compound & space group & method & energy of formation [eV per atom] \\
\hline
TiNb$_{14}$Pt & Cmmm & DFT-r2SCAN & -0.10 \\
ScRhSn & P63/mmc & DFT-r2SCAN & -0.86 \\
Sc$_6$BiP$_2$Se$_3$ & C2/m & DFT-r2SCAN & -1.64 \\
palladium diphosphide & Pa-3 & DFT-r2SCAN & -0.44 \\
C$_4$H$_{14}$N$_2$O$_{10}$Te$_2$V$_2$ & P-1 & r2SCAN+U+rVV10 & -0.91 \\
Ti$_4$AuZnC$_2$ & P-6m2 & DFT-r2SCAN & -0.68 \\
Cu$_2$PdSi & I-4m2 & DFT-r2SCAN & -0.21 \\
AmSb$_3$O$_9$ & Cmcm & DFT-r2SCAN & -1.87 \\
Rb$_5$AsS$_4$Cl$_2$ & Amm2 & r2SCAN+rVV10 & -1.41 \\
BaLaCuTiO$_6$ & Pmma & DFT-r2SCAN & -2.81 \\
Ba$_3$Zn$_2$Si$_4$ & C2/m & DFT-r2SCAN & -0.49 \\
FrGaSe2 & C2/c & r2SCAN+rVV10 & -1.13 \\
As1 Cl1 F2 & Ama2 & r2SCAN+rVV10 & -1.80 \\
Sr$_2$Ni$_4$Ga$_3$Ge & P-4m2 & DFT-r2SCAN & -0.40 \\
CsCuZnF$_6$ & P312 & DFT-r2SCAN & -2.33 \\
Rb$_2$TmInI$_6$ & R-3 & r2SCAN+rVV10 & -1.41 \\